First-principles data

InZr₈ (I4/mmm) by r2SCAN+rVV10 → shear modulus 42 GPa, Young's modulus 109 GPa
Sr3BiN (Pm-3m) by r2SCAN → shear modulus 40 GPa, Young's modulus 94 GPa
Ga₄Cu₃LaO₁₂ (Im-3) by r2SCAN → shear modulus 114 GPa, Young's modulus 290 GPa
InS (R-3m) by r2SCAN+rVV10 → shear modulus 17 GPa, Young's modulus 43 GPa
Be₂CaN₂ (I4/mcm) by r2SCAN → shear modulus 70 GPa, Young's modulus 176 GPa
PtSmAs (P6₃/mmc) by r2SCAN → shear modulus 51 GPa, Young's modulus 135 GPa
InGeTe (R-3m) by r2SCAN+rVV10 → shear modulus 19 GPa, Young's modulus 46 GPa
In₂NiCa (Cmcm) by r2SCAN → shear modulus 34 GPa, Young's modulus 87 GPa
PmIrSi2 (Cmcm) by r2SCAN → shear modulus 52 GPa, Young's modulus 138 GPa
Cu₂GeSeS₂ (Cc) by r2SCAN → shear modulus 34 GPa, Young's modulus 89 GPa
YSbS₃ (P2₁/c) by r2SCAN+rVV10 → shear modulus 15 GPa, Young's modulus 37 GPa
BiSc6S4 (P63/mmc) by r2SCAN+rVV10 → shear modulus 44 GPa, Young's modulus 113 GPa